DFT results

## IrAu8 (I4/mmm)
PBEsol results
DOS near E_F (about ±0.2 eV): 0.523 states/eV per atom

## CuAg (No. 129), (101) slab, 8.3 Å thin film
optPBE-vdW results
DOS near E_F (about ±0.2 eV): 0.310 states/eV per atom

## Pt₂La₃Ge₄ (No. 12), (010) slab, 4.3 Å thin film
HSE06 results
DOS near E_F (about ±0.2 eV): 0.556 states/eV per atom

## Ni₂Pt₅Co₂Fe (No. 123), (110) slab, 7.6 Å thin film
HSE06 results
remark: doubtful: the cells may be in different spin or electronic states, so their differences needn't come from the stated change
DOS near E_F (about ±0.2 eV): 0.344 states/eV per atom
electron spin polarization in an energy window around E_F: -33.07 %
largest on-site spin moment: 3.529 Bohr magnetons